DFT results

hcp Ag, ε_biax = +1.5% in the (11-20) plane | SCC-DFTB (tight binding) | density of electronic states g(E) within roughly 0.2 eV on either side of the Fermi level: 0.350 states/eV per atom | Fermi velocity averaged over the Fermi surface: 11.29 10⁵ m/s | E(ε) − E(0): 2.554 meV per atom | direction-averaged in-plane stress σip (positive for tension): 1.061 GPa